Calculated properties

According to DFT-r2SCAN, YNi<sub>4</sub>B in P6/mmm has an E<sub>f</sub> of -0.46 eV/atom.

According to DFT-r2SCAN, SrNiO<sub>3</sub> in Pnma has an E<sub>f</sub> of -1.95 eV/atom.

At the DFT-r2SCAN level, Pd<sub>6</sub>CuTe in C2/m shows an E<sub>f</sub> of -0.16 eV/atom.

At the DFT-r2SCAN level, KNaNiP<sub>2</sub> in Fmmm shows an E<sub>f</sub> of -0.32 eV/atom.